DFT results

| compound | space group | functional | ε′(633 nm) | dielectric loss factor ε″ at 633 nm wavelength |
|---|---|---|---|---|
| BaMg<sub>9</sub>Al<sub>3</sub> | C2/m | r2SCAN | -24 | 22 |